trigonal B2C6Mg (No. 162) by DFT-r2SCAN => net magnetization 0.00 μB per atom
Ru2N2F3 (C2/c) by r2SCAN+rVV10 => net magnetization 0.00 μB per atom
scheelite holmium vanadate by DFT-r2SCAN (remark: 4f moments left out) => net magnetization 0.00 μB per atom
hexagonal GeHfPd (No. 189) by DFT-r2SCAN => net magnetization 0.00 μB per atom
monoclinic B2NTi4 (No. 4) by DFT-r2SCAN => net magnetization 0.00 μB per atom
orthorhombic Cd2Ga3P3Se2 (No. 36) by r2SCAN+rVV10 => net magnetization 0.00 μB per atom
tetragonal Nb2SiSn2Zr3 (No. 87) by DFT-r2SCAN => net magnetization 0.00 μB per atom
monoclinic F6FeMn (No. 15) by r2SCAN+U => net magnetization 0.00 μB per atom
orthorhombic Ge2La3Nb2 (No. 63) by DFT-r2SCAN (remark: the magnetic order is undecided) => net magnetization 0.01 μB per atom
orthorhombic Co3CuNi3 (No. 51) by DFT-r2SCAN => net magnetization 1.11 μB per atom
orthorhombic BCTi3 (No. 63) by DFT-r2SCAN => net magnetization 0.00 μB per atom
monoclinic CuGe3Ni3Si (No. 6) by r2SCAN+rVV10 => net magnetization 0.00 μB per atom
ilmenite-type sodium metaniobate by DFT-r2SCAN => net magnetization 0.00 μB per atom
monoclinic As2Bi4S3 (No. 12) by r2SCAN+rVV10 => net magnetization 0.00 μB per atom
tetragonal Cl6Cs2MnTl (No. 123) by r2SCAN+rVV10 => net magnetization 0.00 μB per atom
orthorhombic LaSi3Sn3 (No. 36) by DFT-r2SCAN => net magnetization 0.00 μB per atom
orthorhombic BCr5 (No. 59) by DFT-r2SCAN => net magnetization 0.00 μB per atom
monoclinic Ca3IrO6 (No. 14) by DFT-HSE06 => net magnetization 0.00 μB per atom
HfFeCu2 (P-4m2) by DFT-r2SCAN (remark: the magnetic order is undecided) => net magnetization 0.42 μB per atom
triclinic Au5O4V (No. 2) by r2SCAN+U => net magnetization 0.00 μB per atom
cubic OSeZr (No. 198) by r2SCAN+rVV10 => net magnetization 0.00 μB per atom
trigonal InSb2Tb (No. 156) by r2SCAN+rVV10 (remark: 4f moments left out) => net magnetization 0.00 μB per atom
V2MoO5 (C2/c) by r2SCAN+U => net magnetization 0.00 μB per atom
TiIrO4 (Cmmm) by DFT-r2SCAN (remark: the magnetic order is undecided) => net magnetization 0.01 μB per atom